Simulation summary

With rev-vdW-DF2, we obtain for Pd_4 adsorbed on F-covered α-cristobalite SiO₂(101) (4.9 F/nm²) (lowest-energy geometry found, no chemical reaction with the support) (remark: the same calculation in r2SCAN+rVV10 missed its lab check) an energy per atom relative to the bulk metal of 2.18 eV, an E_bind per atom, free-atom reference (positive = stable) of 1.84 eV and a dissociation energy into adsorbed 2-atom and 2-atom clusters of 3.34 eV.